DFT results

With r2SCAN, we obtain for a (112)-oriented surface of tetragonal GaAlBi2 (space group P-4m2, No. 115) a valence band maximum below the vacuum level of 4.32 eV.

With r2SCAN, we obtain for the (0001) surface of RbBaSb (space group P63/mmc) a valence band maximum below the vacuum level of 2.60 eV.

Calculations on a (10-11)-oriented surface of rhombohedral Cu2VTe2 (space group R-3m, No. 166) with r2SCAN+rVV10 yield a valence band maximum below the vacuum level of 4.62 eV.

With r2SCAN, we obtain for a (101)-oriented surface of monoclinic Cs4Rb2Ti2O7 (space group P21/c, No. 14) a valence band maximum below the vacuum level of 3.08 eV.

Calculations on a (0001)-oriented surface of hexagonal LiInP (space group P63/mmc, No. 194) with r2SCAN yield a valence band maximum below the vacuum level of 3.34 eV.

Calculations on the (101) surface of K2PrSbS4 (space group P21) with r2SCAN+rVV10 (remark: 4f levels left out) yield a valence band maximum below the vacuum level of 4.39 eV.

With r2SCAN, we obtain for a (100)-oriented surface of orthorhombic InAlF4 (space group Pmc21, No. 26) a valence band maximum below the vacuum level of 5.23 eV.

Calculations on a (100)-oriented surface of monoclinic In3Se2S2 (space group C2/m, No. 12) with r2SCAN yield a valence band maximum below the vacuum level of 5.44 eV.

With r2SCAN+rVV10, we obtain for a (100)-oriented surface of cubic Hg3CdTe4 (space group P-43m, No. 215) a valence band maximum below the vacuum level of 5.36 eV.

Calculations on the (10-14) surface of NaSbTe2 (space group R-3m) with r2SCAN+rVV10 yield a valence band maximum below the vacuum level of 4.71 eV.

Calculations on a (100)-oriented surface of CF4 phase II with r2SCAN+rVV10 yield a valence band maximum below the vacuum level of 10.82 eV.

Calculations on a (010)-oriented surface of monoclinic Y8Pt8O27 (space group Cm, No. 8) with r2SCAN yield a valence band maximum below the vacuum level of 5.16 eV.

Calculations on a (201)-oriented surface of orthorhombic Sr2HfTe4 (space group Pbam, No. 55) with r2SCAN+rVV10 yield a valence band maximum below the vacuum level of 4.60 eV.

Calculations on a (110)-oriented surface of tetragonal Ga2GeTe (space group I-42d, No. 122) with r2SCAN+rVV10 yield a valence band maximum below the vacuum level of 4.81 eV.

With r2SCAN, we obtain for the (0001) surface of Cs6ZnTl6Ge6 (space group R-3m) a valence band maximum below the vacuum level of 2.63 eV.

Calculations on a (001)-oriented surface of monoclinic GaSb3O6 (space group P21, No. 4) with r2SCAN+rVV10 yield a valence band maximum below the vacuum level of 5.56 eV.